DFT results

Q: What does PBEsol on HSE06 geometries give for a substitutional osmium impurity at the gallium site (Os_Ga) in InGaZnO4 (space group P2/m) (Ga and Zn ordered in rows, charge 0, spin 3/2, about Cs symmetry, nucleus: Zn with 4 O at 1.96 to 2.01 Å, 3.54 Å from the atom with the most spin, mean of 2 alike) (remark: the sign means little, as η is near 1)?
A: The ⁶⁷Zn quadrupolar coupling constant C_Q is 5.77 MHz.

Task: estimate the r2SCAN on HSE06 geometries result for the silver-lithium pair (Ag_Zn–Li_Zn) in B4 ZnO (charge 0, spin 1, about Cs symmetry, nucleus: Zn with 4 O at 1.92 to 2.01 Å, 3.34 Å from the atom with the most spin, mean of 2 alike) (remark: the sign means little, as η is near 1).
Answer: ⁶⁷Zn quadrupolar coupling constant C_Q -12.1 MHz

Task: estimate the HSE06 hybrid DFT result for Ti on Al's site next to Zn on Al's site in wurtzite AlN (space group P63mc) (charge -1, spin 1/2, about Cs symmetry, nucleus: Zn with 4 N at 2.00 to 2.05 Å, part of the defect, 2.95 Å from the atom with the most spin).
Answer: ⁶⁷Zn quadrupolar coupling constant C_Q 9.30 MHz, EFG asymmetry (V_xx − V_yy)/V_zz 0.54 and Voronoi spin population of the atom 0.003 electrons